Calculated properties

Calculations on diffusion of W along the fcc Rh Σ5 (210)[001] symmetric tilt GB with RPBE (remark: the same calculation in r2SCAN missed its lab check) yield an E_m of the W–vacancy complex on Rh sites, ∥ [001] of 1.35 eV, an E_m of the W–vacancy complex on Rh sites, ∥ [1-20] of 1.56 eV, a W interstitial/interstitialcy migration energy, [001] direction of 0.97 eV and a W interstitial/interstitialcy migration energy, [1-20] direction of 1.35 eV.